Computed values

Sr$_{0.5}$Pb$_{0.5}$GeO$_3$/NaTa$_{0.5}$Nb$_{0.5}$O$_3$ heterojunction, strained to Sr$_{0.5}$Pb$_{0.5}$GeO$_3$ (001) by a dielectric-dependent hybrid + SOC (remark: this method failed a lab check: barrier for electrons) => electron barrier from the first layer into the second 1.49 eV
GaAs/InGaAs (In fraction 0.3125) heterojunction, strained to GaAs (001) by HSE06 + SOC => electron barrier from the first layer into the second -0.288 eV, hole barrier from the first layer into the second -0.138 eV, calculated first layer's gap 1.30 eV, calculated second layer's gap 0.878 eV
ZnCdTe (Zn fraction 0.125)/HgMgTe (Hg fraction 0.4375) heterojunction, strained to Zn$_{0.25}$Cd$_{0.75}$Te (001) by HSE06 + SOC => electron barrier from the first layer into the second -0.113 eV, hole barrier from the first layer into the second 0.139 eV, calculated first layer's gap 1.30 eV, calculated second layer's gap 1.33 eV
Zn0.375Cd0.625Se/Zn0.6875Cd0.3125S0.375Se0.625 on InP(001) by HSE06 + SOC => electron barrier from the first layer into the second 0.285 eV, hole barrier from the first layer into the second 0.0646 eV, calculated first layer's gap 1.62 eV, calculated second layer's gap 1.97 eV
Al$_{0.125}$Ga$_{0.875}$As$_{0.6875}$Sb$_{0.3125}$/Al$_{0.9375}$Ga$_{0.0625}$As$_{0.6875}$Sb$_{0.3125}$ heterojunction, strained to AlAs$_{0.6875}$Sb$_{0.3125}$ (001) by HSE06 + SOC => electron barrier from the first layer into the second 0.286 eV, hole barrier from the first layer into the second 0.395 eV, calculated first layer's gap 0.922 eV, calculated second layer's gap 1.60 eV
InGaAs (In fraction 0.25)/Al$_{0.125}$Ga$_{0.875}$As$_{0.25}$P$_{0.75}$ heterojunction, strained to GaAs (001) by HSE06 + SOC => electron barrier from the first layer into the second 0.354 eV, hole barrier from the first layer into the second 0.384 eV, calculated first layer's gap 0.950 eV, calculated second layer's gap 1.69 eV
Ge/SiGe (Ge fraction 0.375) heterojunction, strained to Ge (110) by HSE06 + SOC => electron barrier from the first layer into the second -0.224 eV, hole barrier from the first layer into the second 0.376 eV, calculated first layer's gap 0.716 eV, calculated second layer's gap 0.867 eV
InAs/In$_{0.8125}$Ga$_{0.1875}$As$_{0.5}$P$_{0.5}$ heterojunction, strained to InP (001) by HSE06 + SOC => electron barrier from the first layer into the second 0.294 eV, hole barrier from the first layer into the second 0.326 eV, calculated first layer's gap 0.319 eV, calculated second layer's gap 0.938 eV